DFT results

PBE gives HfGeO4 [P-4m2] a me* of 0.24 m_0.